First-principles data

r2SCAN meta-GGA gives ordered Al0.5In0.5Se (space group Pmmn, #59) ((2,2) superlattice) a formation energy of -0.66 eV per atom.

PET-OMAD-S (machine-learned potential) predicts that BiK2RbCs3As (space group P3m1, #156) ((1,1) superlattice) has a formation energy of -0.34 eV per atom.

DFT (PBEsol) gives Ag2YLa (space group Fm-3m, #225) a formation energy of -0.27 eV per atom.

r2SCAN meta-GGA gives Sn4AgCuZrHf (space group Pmm2, #25) ((1,1) superlattice) a formation energy of -0.23 eV per atom.